DFT results

AMSET without the carriers' screening of phonons (r2SCAN's bands fitted to HSE06's, with spin-orbit coupling) run on cubic GeSr2 (Fm-3m, No. 225), temperature: 600, bands: hse06, carriers: electrons, doping: 19 finished: Seebeck coefficient with 10¹⁹ electrons per cm³ at 600 K by AMSET = -413 μV/K, peak power factor with electrons at 600 K by AMSET = 13.3 μW/(cm K²), peak figure of merit with electrons at 600 K for an assumed lattice = 0.53
AMSET, without screening, in r2SCAN with spin-orbit coupling run on trigonal Hg2MoSe8W3 (P-3m1, No. 164), temperature: 600, carriers: electrons, doping: 19 finished: Seebeck coefficient with 10¹⁹ electrons per cm³ at 600 K by AMSET = -463 μV/K
AMSET without the carriers' screening of phonons (r2SCAN's bands fitted to HSE06's, with spin-orbit coupling) run on rhombohedral Cu4P10Sn (R3m, No. 160), temperature: 600, bands: hse06, carriers: electrons, doping: 19 finished: Seebeck coefficient with 10¹⁹ electrons per cm³ at 600 K by AMSET = -273 μV/K, peak power factor with electrons at 600 K by AMSET = 52.7 μW/(cm K²), peak power factor with electrons at 600 K by AMSET along the best axis = 66.7 μW/(cm K²), ratio of the best axis's peak power factor with electrons at 600 K by AMSET to the worst axis's at that doping = 2.5, peak figure of merit with electrons at 600 K for an assumed lattice = 1.07
AMSET without the carriers' screening of phonons (r2SCAN's bands fitted to HSE06's, with spin-orbit coupling) run on trigonal As2Mg2Se3Te2 (P-3m1, No. 164), temperature: 600, bands: hse06, carriers: electrons, doping: 19 finished: Seebeck coefficient with 10¹⁹ electrons per cm³ at 600 K by AMSET = -311 μV/K, peak power factor with electrons at 600 K by AMSET = 21.2 μW/(cm K²), peak power factor with electrons at 600 K by AMSET along the best axis = 29.5 μW/(cm K²), ratio of the best axis's peak power factor with electrons at 600 K by AMSET to the worst axis's at that doping = 6.3, peak figure of merit with electrons at 600 K for an assumed lattice = 0.64
AMSET without the carriers' screening of phonons (r2SCAN's bands fitted to HSE06's, with spin-orbit coupling) run on tetragonal Au2CuNbTe4 (P-42m, No. 111), temperature: 600, bands: hse06, carriers: electrons, doping: 19 finished: Seebeck coefficient with 10¹⁹ electrons per cm³ at 600 K by AMSET = -509 μV/K, peak power factor with electrons at 600 K by AMSET = 28.4 μW/(cm K²), peak power factor with electrons at 600 K by AMSET along the best axis = 44.9 μW/(cm K²), ratio of the best axis's peak power factor with electrons at 600 K by AMSET to the worst axis's at that doping = 2.2, peak figure of merit with electrons at 600 K for an assumed lattice = 1.08
AMSET without the carriers' screening of phonons (r2SCAN's bands fitted to HSE06's, with spin-orbit coupling) run on NbSeBr3 (P2/c) finished: Seebeck coefficient with 10¹⁹ electrons per cm³ at 600 K by AMSET = -470 μV/K, rate at which polar phonons scatter electrons in the pure crystal at 600 K = 374.7 per ps, share of polar phonons in the pure crystal's scattering of electrons at 600 K = 82 %
AMSET without the carriers' screening of phonons (r2SCAN's bands fitted to HSE06's, with spin-orbit coupling) run on Ge2Te3 (P-31m), temperature: 600, bands: hse06, carriers: electrons, doping: 19 finished: Seebeck coefficient with 10¹⁹ electrons per cm³ at 600 K by AMSET = -290 μV/K
AMSET without the carriers' screening of phonons (r2SCAN's bands fitted to HSE06's, with spin-orbit coupling) run on orthorhombic CdSb2Zn (Pca2_1, No. 29), temperature: 600, bands: hse06, carriers: electrons, doping: 19 finished: Seebeck coefficient with 10¹⁹ electrons per cm³ at 600 K by AMSET = -318 μV/K, peak power factor with electrons at 600 K by AMSET = 49.6 μW/(cm K²), peak power factor with electrons at 600 K by AMSET along the best axis = 60.6 μW/(cm K²), ratio of the best axis's peak power factor with electrons at 600 K by AMSET to the worst axis's at that doping = 1.5, peak figure of merit with electrons at 600 K for an assumed lattice = 1.53
AMSET without the carriers' screening of phonons (r2SCAN's bands fitted to HSE06's, with spin-orbit coupling) run on rhombohedral BiS2Tl (R-3m, No. 166), temperature: 600, bands: hse06, carriers: electrons, doping: 19 finished: Seebeck coefficient with 10¹⁹ electrons per cm³ at 600 K by AMSET = -187 μV/K, peak power factor with electrons at 600 K by AMSET = 10.0 μW/(cm K²), peak power factor with electrons at 600 K by AMSET along the best axis = 10.5 μW/(cm K²), ratio of the best axis's peak power factor with electrons at 600 K by AMSET to the worst axis's at that doping = 1.0, peak figure of merit with electrons at 600 K for an assumed lattice = 0.28
AMSET without the carriers' screening of phonons (r2SCAN's bands fitted to HSE06's, with spin-orbit coupling) run on tetragonal Ag2BeSiTe4 (I-4, No. 82), temperature: 600, bands: hse06, carriers: electrons, doping: 19 finished: Seebeck coefficient with 10¹⁹ electrons per cm³ at 600 K by AMSET = -323 μV/K
AMSET without the carriers' screening of phonons (r2SCAN's bands fitted to HSE06's, with spin-orbit coupling) run on monoclinic As4CsIn (C2, No. 5), temperature: 600, bands: hse06, carriers: electrons, doping: 19 finished: Seebeck coefficient with 10¹⁹ electrons per cm³ at 600 K by AMSET = -350 μV/K, peak power factor with electrons at 600 K by AMSET = 14.1 μW/(cm K²), peak power factor with electrons at 600 K by AMSET along the best axis = 16.3 μW/(cm K²), ratio of the best axis's peak power factor with electrons at 600 K by AMSET to the worst axis's at that doping = 1.5, peak figure of merit with electrons at 600 K for an assumed lattice = 0.48
AMSET without the carriers' screening of phonons (r2SCAN's bands fitted to HSE06's, with spin-orbit coupling) run on tetragonal SiTe4Tl2Zn (I-42m, No. 121), temperature: 600, bands: hse06, carriers: electrons, doping: 19 finished: Seebeck coefficient with 10¹⁹ electrons per cm³ at 600 K by AMSET = -336 μV/K, peak power factor with electrons at 600 K by AMSET = 7.9 μW/(cm K²), peak power factor with electrons at 600 K by AMSET along the best axis = 11.4 μW/(cm K²), ratio of the best axis's peak power factor with electrons at 600 K by AMSET to the worst axis's at that doping = 1.8, peak figure of merit with electrons at 600 K for an assumed lattice = 0.29
AMSET without the carriers' screening of phonons (r2SCAN's bands fitted to HSE06's, with spin-orbit coupling) run on tetragonal Cu3Ga3Hg2Si4Te16 (P-4, No. 81), temperature: 600, bands: hse06, carriers: electrons, doping: 19 finished: Seebeck coefficient with 10¹⁹ electrons per cm³ at 600 K by AMSET = -262 μV/K, peak power factor with electrons at 600 K by AMSET = 9.8 μW/(cm K²), peak power factor with electrons at 600 K by AMSET along the best axis = 11.4 μW/(cm K²), ratio of the best axis's peak power factor with electrons at 600 K by AMSET to the worst axis's at that doping = 1.8, peak figure of merit with electrons at 600 K for an assumed lattice = 0.40
AMSET without the carriers' screening of phonons (r2SCAN's bands fitted to HSE06's, with spin-orbit coupling) run on Zn2SbAs (P212121), temperature: 600, bands: hse06, carriers: electrons, doping: 19 finished: Seebeck coefficient with 10¹⁹ electrons per cm³ at 600 K by AMSET = -349 μV/K, peak power factor with electrons at 600 K by AMSET = 54.2 μW/(cm K²), peak power factor with electrons at 600 K by AMSET along the best axis = 66.7 μW/(cm K²), ratio of the best axis's peak power factor with electrons at 600 K by AMSET to the worst axis's at that doping = 1.7, peak figure of merit with electrons at 600 K for an assumed lattice = 1.66
AMSET without the carriers' screening of phonons (r2SCAN's bands fitted to HSE06's, with spin-orbit coupling) run on cubic Bi2Nb3Te5 (I-43m, No. 217), temperature: 600, bands: hse06, carriers: electrons, doping: 19 finished: Seebeck coefficient with 10¹⁹ electrons per cm³ at 600 K by AMSET = -496 μV/K, peak power factor with electrons at 600 K by AMSET = 10.2 μW/(cm K²), peak power factor with electrons at 600 K by AMSET along the best axis = 10.2 μW/(cm K²), ratio of the best axis's peak power factor with electrons at 600 K by AMSET to the worst axis's at that doping = 1.0, peak figure of merit with electrons at 600 K for an assumed lattice = 0.56
AMSET without the carriers' screening of phonons (r2SCAN's bands fitted to HSE06's, with spin-orbit coupling) run on LuAgMgTe3 (P63mc), temperature: 600, bands: hse06, carriers: electrons, doping: 19 finished: Seebeck coefficient with 10¹⁹ electrons per cm³ at 600 K by AMSET = -480 μV/K, peak power factor with electrons at 600 K by AMSET = 20.1 μW/(cm K²), peak power factor with electrons at 600 K by AMSET along the best axis = 30.0 μW/(cm K²), ratio of the best axis's peak power factor with electrons at 600 K by AMSET to the worst axis's at that doping = 166.2, peak figure of merit with electrons at 600 K for an assumed lattice = 0.80
AMSET without the carriers' screening of phonons (r2SCAN's bands fitted to HSE06's, with spin-orbit coupling) run on monoclinic BiSbSe2Te2 (Cm, No. 8), temperature: 600, bands: hse06, carriers: electrons, doping: 19 finished: Seebeck coefficient with 10¹⁹ electrons per cm³ at 600 K by AMSET = -332 μV/K, peak power factor with electrons at 600 K by AMSET = 14.5 μW/(cm K²), peak power factor with electrons at 600 K by AMSET along the best axis = 20.5 μW/(cm K²), ratio of the best axis's peak power factor with electrons at 600 K by AMSET to the worst axis's at that doping = 3.3, peak figure of merit with electrons at 600 K for an assumed lattice = 0.62
AMSET without the carriers' screening of phonons (r2SCAN's bands fitted to HSE06's, with spin-orbit coupling) run on tetragonal GaTe2Tl (I4/mcm, No. 140), temperature: 600, bands: hse06, carriers: electrons, doping: 19 finished: Seebeck coefficient with 10¹⁹ electrons per cm³ at 600 K by AMSET = -375 μV/K, peak power factor with electrons at 600 K by AMSET = 12.0 μW/(cm K²), peak power factor with electrons at 600 K by AMSET along the best axis = 17.1 μW/(cm K²), ratio of the best axis's peak power factor with electrons at 600 K by AMSET to the worst axis's at that doping = 1.8, peak figure of merit with electrons at 600 K for an assumed lattice = 0.40
AMSET without the carriers' screening of phonons (r2SCAN's bands fitted to HSE06's, with spin-orbit coupling) run on triclinic AgCu2P7Sn (P-1, No. 2) finished: Seebeck coefficient with 10¹⁹ electrons per cm³ at 600 K by AMSET = -393 μV/K, rate at which polar phonons scatter electrons in the pure crystal at 600 K = 16.0 per ps, share of polar phonons in the pure crystal's scattering of electrons at 600 K = 84 %, conductivity with 10¹⁹ electrons per cm³ at 600 K by AMSET = 213 S/cm
AMSET without the carriers' screening of phonons (r2SCAN's bands fitted to HSE06's, with spin-orbit coupling) run on rhombohedral AsCu3S3 (R3c, No. 161), temperature: 600, bands: hse06, carriers: electrons, doping: 19 finished: Seebeck coefficient with 10¹⁹ electrons per cm³ at 600 K by AMSET = -479 μV/K, peak power factor with electrons at 600 K by AMSET = 45.8 μW/(cm K²), peak power factor with electrons at 600 K by AMSET along the best axis = 53.8 μW/(cm K²), ratio of the best axis's peak power factor with electrons at 600 K by AMSET to the worst axis's at that doping = 1.3, peak figure of merit with electrons at 600 K for an assumed lattice = 1.47
AMSET without the carriers' screening of phonons (r2SCAN's bands fitted to HSE06's, with spin-orbit coupling) run on monoclinic As2AuCuTe2 (P2_1/c, No. 14) finished: Seebeck coefficient with 10¹⁹ electrons per cm³ at 600 K by AMSET = -301 μV/K, rate at which polar phonons scatter electrons in the pure crystal at 600 K = 7.1 per ps
AMSET without the carriers' screening of phonons (r2SCAN's bands fitted to HSE06's, with spin-orbit coupling) run on hexagonal CsNbSe6W2 (P-62m, No. 189), temperature: 600, bands: hse06, carriers: electrons, doping: 19 finished: Seebeck coefficient with 10¹⁹ electrons per cm³ at 600 K by AMSET = -351 μV/K, peak power factor with electrons at 600 K by AMSET = 7.9 μW/(cm K²), peak power factor with electrons at 600 K by AMSET along the best axis = 11.3 μW/(cm K²), ratio of the best axis's peak power factor with electrons at 600 K by AMSET to the worst axis's at that doping = 7.9, peak figure of merit with electrons at 600 K for an assumed lattice = 0.37
AMSET without the carriers' screening of phonons (r2SCAN's bands fitted to HSE06's, with spin-orbit coupling) run on monoclinic Sb2Se3 (C2/m, No. 12), temperature: 600, bands: hse06, carriers: electrons, doping: 19 finished: Seebeck coefficient with 10¹⁹ electrons per cm³ at 600 K by AMSET = -308 μV/K, peak power factor with electrons at 600 K by AMSET = 21.3 μW/(cm K²), peak power factor with electrons at 600 K by AMSET along the best axis = 35.9 μW/(cm K²), ratio of the best axis's peak power factor with electrons at 600 K by AMSET to the worst axis's at that doping = 2.8, peak figure of merit with electrons at 600 K for an assumed lattice = 0.69
AMSET without the carriers' screening of phonons (r2SCAN's bands fitted to HSE06's, with spin-orbit coupling) run on rhombohedral Hg2MoS2Se6W3 (R-3m, No. 166) finished: Seebeck coefficient with 10¹⁹ electrons per cm³ at 600 K by AMSET = -483 μV/K, rate at which polar phonons scatter electrons in the pure crystal at 600 K = 12.0 per ps
AMSET without the carriers' screening of phonons (r2SCAN's bands fitted to HSE06's, with spin-orbit coupling) run on hexagonal GeI2 (P6_3/mmc, No. 194), temperature: 600, bands: hse06, carriers: electrons, doping: 19 finished: Seebeck coefficient with 10¹⁹ electrons per cm³ at 600 K by AMSET = -369 μV/K, peak power factor with electrons at 600 K by AMSET = 4.4 μW/(cm K²), peak power factor with electrons at 600 K by AMSET along the best axis = 5.8 μW/(cm K²), ratio of the best axis's peak power factor with electrons at 600 K by AMSET to the worst axis's at that doping = 3.5, peak figure of merit with electrons at 600 K for an assumed lattice = 0.22
AMSET without the carriers' screening of phonons (r2SCAN's bands fitted to HSE06's, with spin-orbit coupling) run on KSnSb (P63mc), temperature: 600, bands: hse06, carriers: electrons, doping: 19 finished: Seebeck coefficient with 10¹⁹ electrons per cm³ at 600 K by AMSET = -363 μV/K, peak power factor with electrons at 600 K by AMSET = 38.6 μW/(cm K²), peak power factor with electrons at 600 K by AMSET along the best axis = 43.3 μW/(cm K²), ratio of the best axis's peak power factor with electrons at 600 K by AMSET to the worst axis's at that doping = 1.5, peak figure of merit with electrons at 600 K for an assumed lattice = 1.19
AMSET without the carriers' screening of phonons (r2SCAN's bands fitted to HSE06's, with spin-orbit coupling) run on tetragonal Al4In4SiSnTe8 (P-4, No. 81), temperature: 600, bands: hse06, carriers: electrons, doping: 19 finished: Seebeck coefficient with 10¹⁹ electrons per cm³ at 600 K by AMSET = -207 μV/K, peak power factor with electrons at 600 K by AMSET = 5.0 μW/(cm K²), peak power factor with electrons at 600 K by AMSET along the best axis = 7.2 μW/(cm K²), ratio of the best axis's peak power factor with electrons at 600 K by AMSET to the worst axis's at that doping = 2.6, peak figure of merit with electrons at 600 K for an assumed lattice = 0.25
AMSET without the carriers' screening of phonons (r2SCAN's bands fitted to HSE06's, with spin-orbit coupling) run on OsW2Te4 (P-1), temperature: 600, bands: hse06, carriers: electrons, doping: 19 finished: Seebeck coefficient with 10¹⁹ electrons per cm³ at 600 K by AMSET = -377 μV/K, peak power factor with electrons at 600 K by AMSET = 45.6 μW/(cm K²), peak power factor with electrons at 600 K by AMSET along the best axis = 66.9 μW/(cm K²), ratio of the best axis's peak power factor with electrons at 600 K by AMSET to the worst axis's at that doping = 3.2, peak figure of merit with electrons at 600 K for an assumed lattice = 1.68
AMSET without the carriers' screening of phonons (r2SCAN's bands fitted to HSE06's, with spin-orbit coupling) run on rhombohedral BrClNa2Rb2Sb2Sn2 (R3m, No. 160) finished: Seebeck coefficient with 10¹⁹ electrons per cm³ at 600 K by AMSET = -413 μV/K, rate at which polar phonons scatter electrons in the pure crystal at 600 K = 129.8 per ps